Q: What does rev-vdW-DF2 give for the reaction SiFN(CH3)2* → SiN(CH3)2* + F* on Si-terminated Mo5Si3(110) (remark: not checked against measurements)?
A: The ΔEr (each adsorbed species calculated separately) is 0.23 eV.

Task: estimate the r2SCAN+rVV10//rev-vdW-DF2 result for the reaction Al(N(CH3)2)(MeCp)* → Al(N(CH3)2)* + (MeCp)* on Al-terminated D023-ZrAl3(110) (remark: this method puts whole depositions too far uphill).
Answer: ΔEr (each adsorbed species calculated separately) 0.46 eV